ZnTiF6 [Fm-3m], neutral Zn vacancy, 32-atom cell / DFT-LDA / net spin magnetization integrated over the cell: 2 μ_B / highest spin magnetic moment among all atomic sites: 0.150 μ_B
HfLi2F6 [P-31m, trigonal], neutral N interstitial (N_i), 27 atoms per supercell, pure elements as reference / HSE06 hybrid DFT / formation energy: 6.5 eV
ordered Sr0.8Ca0.2O(001) surface [I4/m, tetragonal], 10.1-Å-thick slab / N12-SX / calculated energy band gap: 3.3 eV
SrPtZn [Pnma], Ga substituting for Pt, 1 in 8 / r2SCAN meta-GGA / lattice parameter a: 7.465 angstrom / b: 4.534 angstrom / lattice parameter c: 7.796 angstrom / average bond length at the dopant site (4 nearest neighbors): 2.731 angstrom / relative change in volume per atom: 1.133 %
Sn3Pt2RhLa3 [P-62m, hexagonal] / HSE06 hybrid DFT / calculated energy band gap: 0.0 eV
Ru4CuAl5 [P4/m], (110) surface, 9.3 Å film / vdW-DF2 / calculated energy band gap: 0.0 eV
Ge7Si4C [Cm, monoclinic], neutral Ge vacancy (V_Ge) (site 6 of 7), 36 atoms/cell / HSE06 hybrid DFT / near-Fermi-level density of states (DOS, window half-width ≈ 0.4 eV): 0.168 states/eV per atom
Sc2NS(11-20) surface [P63/mmc, hexagonal], 8.3-Å-thick slab / r2SCAN+D3(BJ) / surface energy: 2.0 J/m2
ZrTi2Nb2N5 [I4mm], As substituting for N (next to 5 Ti and 1 Zr), 1 in 25 / optPBE-vdW / near-Fermi-level density of states (DOS, window half-width ≈ 0.4 eV): 0.370 states/eV per atom
Rb2K2BeAs2 [R-3m], (11-20) surface, 5.7 Å film / DFT (PBEsol) / ionization energy: 1.9 eV
V12RuGe3 [Pmmm], neutral Ge-on-V antisite (site 1 of 5), 32-atom cell / HSE12 / near-Fermi-level density of states (DOS, window half-width ≈ 0.4 eV): 0.523 states/eV per atom
Nb4GeSe8 [F-43m, cubic] / HSE06 hybrid DFT / calculated energy band gap: 0.0 eV
ZnAg2AsS4 [I-4, tetragonal], Ge replacing As (Ge_As), 1/4 substitution / HSE06 hybrid DFT (remark: doubtful: the cells may differ in a second way, such as a distortion that only some of them made, so their differences needn't come from the stated change) / near-Fermi-level density of states (DOS, window half-width ≈ 0.4 eV): 0.140 states/eV per atom
FeAgS2O8 [C2/m, monoclinic], Mn replacing Fe (Mn_Fe), 1/4 substitution / HSE06 hybrid DFT (remark: not the ground state; doubtful: it includes the strain energy of another functional's geometry) / substitutional energy: -0.1 eV
AlAgAuY [F-43m, cubic], neutral Y-on-Au antisite (Y_Au), 32 atoms/cell / r2SCAN meta-GGA / average outward breathing displacement of the defect's nearest neighbours: 0.131 angstrom / maximum host-atom displacement Δr_max: 0.161 angstrom
Na2RbH3 [Immm, orthorhombic] / DFT (PBEsol) (remark: without LO-TO splitting) / highest phonon wavenumber at q = 0 (without LO–TO splitting): 907 1/cm